MEAM (force field) run on FeNi2 (space group No. 139) finished: atomic volume = 11 Å3/atom
PBE run on Li4Zn4As3P (space group P-43m) finished: longitudinal acoustic velocity (polycrystalline average) = 5.085 km s⁻¹, polycrystalline shear wave velocity = 3.124 km s⁻¹, ΘD (elastic) = 397.6 K